At the DFT (LDA) level, Ta2LiKO6 (space group C2) ((010) biaxial strain, ε = +2%) shows a theoretical band gap of 4.08 eV.